Calculations on ordered Zr2Al0.5In0.5 [Pmma, #51] with PET-OMat-S (machine-learned potential) yield an energy relative to the P-6m2 order of -1.267 meV/atom.